DFT results

α-Al2O3 (surface orientation (0001), no adsorbates), ordered monolayer of the phosphonic acid C12H27O3P (R-PO(OH)2 → RPO3H* + H*, R = dodecyl, H* on a surface anion), grafting density 3.41 molecules/nm², 2 per simulation cell by optB88-vdW on rev-vdW-DF2 geometries (remark: this kind of calculation missed its lab check; such changes were mostly too negative; protons moved, so the layer isn't quite the equation's product; includes a rearrangement of the surface) => change in work function on coating (the step in the vacuum level, with no band bending) -0.62 eV
pristine (0001) facet of Ru, ordered monolayer of the sulfonic acid C4H10O3S (R-SO3H → RSO3* + ½ H2, R = butyl), grafting density 3.97 molecules/nm², 1 per simulation cell by optB88-vdW on rev-vdW-DF2 geometries (remark: this kind of calculation missed its lab check; such changes were mostly too negative; noisy by about 0.05 eV) => change in work function on coating -2.87 eV
pristine (100) facet of Cu, ordered monolayer of the phosphonic acid C8H19O3P (R-PO(OH)2 → RPO3H* + ½ H2, R = octyl), grafting density 4.51 molecules/nm², 2 per simulation cell by r2SCAN+rVV10 on rev-vdW-DF2 geometries (remark: this kind of calculation missed its lab check; such changes were mostly too negative) => change in work function on coating -0.87 eV
adsorbate-free monoclinic ZrO2(-111) surface, ordered monolayer of the amine C18H39N (R-NH2 → RNH2*, R = octadecyl), grafting density 2.25 molecules/nm², 1 per simulation cell by BEEF-vdW on rev-vdW-DF2 geometries (remark: this kind of calculation missed its lab check; such changes were mostly too negative) => change in work function on coating (the step in the vacuum level, with no band bending) -1.36 eV
adsorbate-free monoclinic HfO2(-111) surface, ordered monolayer of the carboxylic acid C9H18O2 (R-COOH → RCOO* + H*, R = octyl, H* on a surface anion), grafting density 4.58 molecules/nm², 2 per simulation cell by r2SCAN+rVV10 on rev-vdW-DF2 geometries (remark: this kind of calculation missed its lab check; such changes were mostly too negative) => change in work function on coating (the step in the vacuum level, with no band bending) -1.54 eV
pristine (111) facet of Au, ordered monolayer of the phosphonic acid C8H19O3P (R-PO(OH)2 → RPO3* + H2, R = octyl), grafting density 3.92 molecules/nm², 2 per simulation cell by optB88-vdW on rev-vdW-DF2 geometries (remark: this kind of calculation missed its lab check; such changes were mostly too negative; noisy by about 0.05 eV; without the herringbone reconstruction) => change in work function on coating 0.08 eV
pristine (110) facet of Mo, ordered monolayer of the phosphonic acid C4H11O3P (R-PO(OH)2 → RPO3H* + ½ H2, R = butyl), grafting density 4.09 molecules/nm², 2 per simulation cell by BEEF-vdW on rev-vdW-DF2 geometries (remark: this kind of calculation missed its lab check; such changes were mostly too negative) => change in work function on coating -2.44 eV
bare W(110), ordered monolayer of the carboxylic acid C13H26O2 (R-COOH → RCOO* + ½ H2, R = dodecyl), 4.72 molecules per nm², 1 per cell by BEEF-vdW on rev-vdW-DF2 geometries (remark: this kind of calculation missed its lab check; such changes were mostly too negative) => change in work function on coating -2.10 eV
SiO2(0001) (α-quartz, 9.7 geminal SiOH/nm²), ordered monolayer of the aminosilane C16H34F3NSi (O-H* + R-SiMe2(NMe2) → O-SiMe2R* + HNMe2, R = 12,12,12-trifluorododecyl), grafting density 1.95 molecules/nm², 2 per simulation cell by rev-vdW-DF2 (remark: this kind of calculation missed its lab check; such changes were mostly too negative) => change in work function on coating (the step in the vacuum level, with no band bending) -0.11 eV
bare (111)-oriented Cu2O surface, ordered monolayer of the sulfonic acid C18H38O3S (R-SO3H → RSO3* + H*, R = octadecyl, H* on a surface anion), grafting density 3.23 molecules/nm², 1 per simulation cell by optB88-vdW on rev-vdW-DF2 geometries (remark: this kind of calculation missed its lab check; such changes were mostly too negative; a non-stoichiometric surface may be more stable; includes a rearrangement of the surface) => change in work function on coating (the step in the vacuum level, with no band bending) -0.88 eV
pristine (0001) facet of Co, ordered monolayer of the thiol C4H10S (R-SH → RS* + ½ H2, R = butyl), grafting density 3.81 molecules/nm², 1 per simulation cell by BEEF-vdW on rev-vdW-DF2 geometries (remark: this kind of calculation missed its lab check; such changes were mostly too negative) => change in work function on coating -1.71 eV
anatase-type TiO2 with a clean exposed (101) plane, ordered monolayer of the thiol C2H6S (R-SH → RS* + H*, R = ethyl, H* on a surface anion), grafting density 2.58 molecules/nm², 1 per simulation cell by r2SCAN+rVV10 on rev-vdW-DF2 geometries (remark: this kind of calculation missed its lab check; such changes were mostly too negative; protons moved, so the layer isn't quite the equation's product) => change in work function on coating (the step in the vacuum level, with no band bending) -1.35 eV